{"compound": "ordered BeSe0.5S0.5", "space_group": "#115", "system": "(1 1 2) surface", "method": "DD-RSH-CAM, as a correction to r2SCAN", "IP (DD-RSH-CAM) [eV]": 6.96, "electron affinity (EA) from the DD-RSH-CAM hybrid functional [eV]": 3.01}